DFT results

Task: estimate the r2SCAN meta-GGA result for CaGe2MgRh (I-4m2).
Answer: permittivity at 633 nm (ε1) 1.1 and permittivity at 633 nm (ε2) 10

Q: What does r2SCAN meta-GGA give for Ba2GaMg2 (C2/c)?
A: The permittivity at 633 nm (ε1) is -3.0 and the permittivity at 633 nm (ε2) is 17.

Task: estimate the r2SCAN meta-GGA result for TiMnRu2 (Fm-3m).
Answer: permittivity at 633 nm (ε1) 8.6 and permittivity at 633 nm (ε2) 27

Q: What does r2SCAN meta-GGA give for Al4Ba2Ge3Si (P-4m2)?
A: The permittivity at 633 nm (ε1) is 7.9 and the permittivity at 633 nm (ε2) is 17.